Crystal  Case  Theory  Remark  Arrhenius activation energy of desorption of the gaseous product (250 °C) [eV]  Log10 of the prefactor of desorption of the gaseous product in s⁻¹ (250 °C)  Log10 of the rate constant of desorption of the gaseous product in s⁻¹ (250 °C)
amorphous SiO2 surface with an OH density of 4.1 nm⁻²  reaction [C5H9O2]* + Ru(tmm)(CO)3 → [C5H9O2]Ru(tmm)(CO)2* + CO (Ru(tmm)(CO)3 = tricarbonyl(trimethylenemethane)ruthenium) at a full inhibitor layer of pivalic acid (bound by tBuCOOH + OH* → C5H9O2* + H2O; 2.8 per nm²), less one molecule per cell,, 1.45 nm² slab cell, gas phase at 10 Pa  transition-state theory on r2SCAN+rVV10  not checked against measurements; one patch of a glass that a learned potential made; the slab has a lower form; with estimated vibrations  0.22  15.1  13.0